First-principles data

At the r2SCAN level, HfZrTa3NbC6 (Cm) (+1.5% uniaxial strain along [001]) shows a density of states within about 0.4 eV of the Fermi energy of 0.289 states/eV per atom, an E(ε) − E(0) of 3.885 meV atom⁻¹ and a uniaxial normal stress (compression negative) of 7.217 GPa.

According to r2SCAN, ScNbFe₄ (P-6m2, no. 187) (pressure: 7.5 GPa) has a density of states within about 0.4 eV of the Fermi energy of 0.614 states/eV per atom, a degree of spin polarisation around E_F of 5.41 % and a maximum spin magnetic moment on a single atom of 2.319 μ_B.

At the PBE+D3(BJ) level, NbPBr (P-6m2, no. 187) shows a density of states within about 0.4 eV of the Fermi energy of 0.685 states/eV per atom.

According to PBEsol, spinel CoNi₂S₄ (Fd-3m, no. 227) (+2.4% (001) biaxial strain) has a density of states within about 0.4 eV of the Fermi energy of 0.555 states/eV per atom, an E(ε) − E(0) of 12.52 meV atom⁻¹ and a mean in-plane stress σ_∥ (positive = tensile) of 5.473 GPa.

At the LDA level, CrS2 (Fd-3m) shows a density of states within about 0.4 eV of the Fermi energy of 0.675 states/eV per atom, a degree of spin polarisation around E_F of 77.28 % and a maximum spin magnetic moment on a single atom of 2.441 μ_B.

According to PBE, Mn₂Pt₂GaBi (R3m, no. 160) (collinear AFM, moments changing sign from one (0001) plane to the next) has a density of states within about 0.4 eV of the Fermi energy of 0.600 states/eV per atom, a degree of spin polarisation around E_F of -14.18 %, a maximum spin magnetic moment on a single atom of 3.963 μ_B and an E − E_FM (FM-initialized reference) of 53.32 meV per Mn atom.

At the optB88-vdW level, HfTi₂VO₈ (P-4m2, no. 115) shows a density of states within about 0.4 eV of the Fermi energy of 0.252 states/eV per atom, a degree of spin polarisation around E_F of 87.39 % and a maximum spin magnetic moment on a single atom of 0.904 μ_B.

According to r²SCAN+D3(BJ), Mo₂SeTe₃ (P2₁/m, no. 11) (under +1.12% shear between [001] and [010]) has a density of states within about 0.4 eV of the Fermi energy of 0.290 states/eV per atom, an E(ε) − E(0) of 0.170 meV atom⁻¹ and a τ_shear of 0.213 GPa.

According to PBE, HfNb3O8 (C2/m) (on the lattice of HfV3O8) has a density of states within about 0.4 eV of the Fermi energy of 0.523 states/eV per atom.

According to LDA, MnFeNi₆ (P4/mmm, no. 123) has a density of states within about 0.4 eV of the Fermi energy of 0.943 states/eV per atom, a degree of spin polarisation around E_F of -16.74 % and a maximum spin magnetic moment on a single atom of 2.962 μ_B.

According to PBE, Nb₇Co₆ mu phase (-1.5% (0001) biaxial strain) has a density of states within about 0.4 eV of the Fermi energy of 1.118 states/eV per atom, an E(ε) − E(0) of 8.225 meV atom⁻¹ and a mean in-plane stress σ_∥ (positive = tensile) of -5.961 GPa.

At the PBE level, SrPbRu₂O₆ (Pmma, no. 51) (Pmma chemical order, 67% hetero-pairs) shows a density of states within about 0.4 eV of the Fermi energy of 0.511 states/eV per atom, a degree of spin polarisation around E_F of -32.23 %, a highest Γ-point phonon frequency of the simulation cell of 592.3 1/cm, a maximum spin magnetic moment on a single atom of 1.035 μ_B and an energy relative to the Imm2 ordering of 2.227 meV atom⁻¹.

At the PW91 level, AuSbAsI (P3m1) (at 2 GPa) shows a density of states within about 0.4 eV of the Fermi energy of 0.465 states/eV per atom.

According to LDA, W3SnSSe7 (P3m1) (-0.8% biaxial strain in the (0001) plane) has a density of states within about 0.4 eV of the Fermi energy of 0.172 states/eV per atom.

According to PBEsol, Ir₅B₄ (P6₃/mmc, no. 194) has a density of states within about 0.4 eV of the Fermi energy of 0.396 states/eV per atom.

At the r2SCAN level, TaV₂WO₈ (Cmm2, no. 35) (cell parameters taken from TaNb₂WO₈) shows a density of states within about 0.4 eV of the Fermi energy of 0.271 states/eV per atom, a degree of spin polarisation around E_F of 82.33 % and a maximum spin magnetic moment on a single atom of 1.756 μ_B.

At the PBEsol level, Co₃NiSi₈ (Pm-3m, no. 221) shows a density of states within about 0.4 eV of the Fermi energy of 0.303 states/eV per atom.

According to rVV10, Al3B5N8 (P3m1) (at 3 GPa) has a density of states within about 0.4 eV of the Fermi energy of 0.176 states/eV per atom.

At the LDA level, W₂TiVO₈ (Pmmm, no. 47) (remark: doubtful) shows a density of states within about 0.4 eV of the Fermi energy of 0.601 states/eV per atom.

At the PBEsol level, C14 ScFe2 (P63/mmc) (spins alternating (11-20) planes) shows a density of states within about 0.4 eV of the Fermi energy of 1.396 states/eV per atom and a degree of spin polarisation around E_F of -7.07 %.

According to PBE, HfRu₂IrO₈ (Pmmm, no. 47) (+4.5% (100) biaxial strain) has a density of states within about 0.4 eV of the Fermi energy of 0.675 states/eV per atom, an E(ε) − E(0) of 49.49 meV atom⁻¹ and a mean in-plane stress σ_∥ (positive = tensile) of 14.58 GPa.

According to PBEsol, HfZrNb2O8 (Pm) (+0.75% uniaxial strain along [001]) (remark: doubtful) has a density of states within about 0.4 eV of the Fermi energy of 0.419 states/eV per atom.

At the r2SCAN level, WMo₂VS₈ (Imm2, no. 44) (under +1.5% shear between [001] and [010]) shows a density of states within about 0.4 eV of the Fermi energy of 0.216 states/eV per atom.

According to LDA, RuCo₃PtSi₁₀ (Cm, no. 8) (pressure: 12 GPa) has a density of states within about 0.4 eV of the Fermi energy of 0.236 states/eV per atom.

According to WC, H₂MnFeO₄ (Pmc2₁, no. 26) (pressure: 2 GPa) has a density of states within about 0.4 eV of the Fermi energy of 0.302 states/eV per atom, a degree of spin polarisation around E_F of -96.01 % and a maximum spin magnetic moment on a single atom of 3.689 μ_B.

At the PBE+D3(BJ) level, Pd2Te2SeS (P3m1) (P3m1 order with 50% unlike pairs) shows a density of states within about 0.4 eV of the Fermi energy of 0.418 states/eV per atom.

According to PBE, Fe₂OF₃ (Cmcm, no. 63) (remark: not the ground state; doubtful) has a density of states within about 0.4 eV of the Fermi energy of 0.685 states/eV per atom and a degree of spin polarisation around E_F of -82.33 %.

According to PBE, CuRh₂P₂I₂ (F-43m, no. 216) (remark: doubtful) has a density of states within about 0.4 eV of the Fermi energy of 0.547 states/eV per atom.

According to rSCAN, HfTi₅Si₆ (Pmmm, no. 47) (pressure: 20 GPa) has a density of states within about 0.4 eV of the Fermi energy of 0.468 states/eV per atom.

According to PBE, W₂VCrN₄ (Pmm2, no. 25) (uniaxial strain ∥ [100]: +2%, transverse dimensions constant) has a density of states within about 0.4 eV of the Fermi energy of 0.562 states/eV per atom, an E(ε) − E(0) of 6.521 meV atom⁻¹ and a uniaxial normal stress (compression negative) of 11.01 GPa.

According to PBE, WMo₂N₃ (P-6m2, no. 187) has a density of states within about 0.4 eV of the Fermi energy of 0.469 states/eV per atom.

According to LDA, Hf₅NbN₆ (P-3m1, no. 164) (biaxially strained by +1% in the (0001) plane, cell otherwise fixed) has a density of states within about 0.4 eV of the Fermi energy of 0.310 states/eV per atom, an E(ε) − E(0) of 4.908 meV atom⁻¹ and a mean in-plane stress σ_∥ (positive = tensile) of 6.750 GPa.